HISS + one-dimensional multiphonon theory with HSE06 coupling predicts that the Al_Ge-In_Ge complex in diamond-cubic Ge (#227) (N↑ − N↓ equivalent to 1 μB at q = -1 and 0 μB at q = -2) (remark: the pair isn't bound at some charges; from an extrapolated curve; other routes probably dominate; such values missed their lab check badly, and real capture can be far faster) has a σ_p(T = 300 K) for direct multiphonon capture of a hole at a defect of charge -2 of 2.2e-17 cm².